Simulation summary

With r²SCAN+rVV10, we obtain for Hf0.25Zr0.75O2 in the centrosymmetric, antipolar orthorhombic Pbca structure (zero pressure, one Zr24Hf8O64 SQS) a mean atomic charge of Hf from Bader analysis of 2.73 e, a mean atomic charge of Zr from Bader analysis of 2.69 e and a mean atomic charge of O from Bader analysis of -1.35 e. With r²SCAN+rVV10, we obtain for HfO2 in the centrosymmetric, antipolar orthorhombic Pbca structure (epitaxial constraint: polar phase (001), biaxial strain 0%, orientation chosen by lowest energy for this phase) a mean atomic charge of Hf from Bader analysis of 2.73 e and a mean atomic charge of O from Bader analysis of -1.37 e. With r²SCAN+rVV10, we obtain for monoclinic (P21/c) Hf0.5Zr0.5O2 (clamped to the polar phase's (111) plane at -2% biaxial strain, in its own lowest orientation, one quasi-random Hf16Zr16O64 cell) (remark: the monoclinic phase is strongly distorted) a mean atomic charge of Hf from Bader analysis of 2.73 e, a mean atomic charge of Zr from Bader analysis of 2.69 e and a mean atomic charge of O from Bader analysis of -1.35 e. With r²SCAN+rVV10, we obtain for non-polar orthorhombic (Pbcn) HfO2 with N on 3.12% of the anion sites and compensating vacancies on 1.56% of the O sites (Hf32O61N2 supercell, cell shape and volume relaxed to zero stress) a mean atomic charge of Hf from Bader analysis of 2.72 e, a mean atomic charge of O from Bader analysis of -1.37 e and a mean atomic charge of N from Bader analysis of -1.67 e.